DFT results

Formula & Case & Method & Remark & Shortest bond from adsorbate N to surface Ti [Å] & Largest change in C-N bond length on adsorption [Å] \\
\hline
HNMe2 adsorbed on bare tetragonal SrTiO3(001), TiO2-ended & coverage 0.83 per nm², intact & r2SCAN+rVV10 & the real surface's reconstruction is left out & 2.21 & 0.017 \\